[r²SCAN] Ta8W (I4/mmm), neutral Ta vacancy (14-fold site), 27-atom cell: D(E) averaged from about 0.4 eV below to about 0.4 eV above EF = 1.166 states/eV per atom
[PBEsol] intermetallic NbCuIn2 (P4/mmm), Ti incorporated on the Nb sublattice (Ti_Nb), 1-in-8 replacement: D(E) averaged from about 0.4 eV below to about 0.4 eV above EF = 0.319 states/eV per atom
[PBEsol] nickel indium gallium nitride (Ni6InGaN) (F-43m): D(E) averaged from about 0.4 eV below to about 0.4 eV above EF = 0.635 states/eV per atom, excess enthalpy over a mechanical mixture of Fm-3m Ni6In2N and Fm-3m Ni6Ga2N = 15.45 meV/atom
[PBEsol] hafnium nickel phosphide (HfNiP) (P-6m2), Al incorporated on the Ni sublattice (Al_Ni), 1-in-12 replacement: D(E) averaged from about 0.4 eV below to about 0.4 eV above EF = 0.449 states/eV per atom
[r²SCAN] CaScZn4 (F-43m), Ag substituting for Zn, 1 in 16: D(E) averaged from about 0.4 eV below to about 0.4 eV above EF = 0.501 states/eV per atom
[PBEsol] Ag3AsO4 (P-43n), Pt incorporated on the Ag sublattice (Pt_Ag), 1-in-12 replacement: D(E) averaged from about 0.4 eV below to about 0.4 eV above EF = 0.057 states/eV per atom
[BEEF-vdW] cesium nickel fluoride (CsNi2F6) (I41/amd): D(E) averaged from about 0.4 eV below to about 0.4 eV above EF = 0.272 states/eV per atom, spin polarization around the Fermi energy = 47.06 %, maximum spin magnetic moment on a single atom = 1.274 μ_B
[r2SCAN+rVV10] intermetallic MgZrAl (P-62m), Cd incorporated on the Al sublattice (Cd_Al) (next to 2 Al, 3 Mg and 6 Zr), 1-in-9 replacement: D(E) averaged from about 0.4 eV below to about 0.4 eV above EF = 0.533 states/eV per atom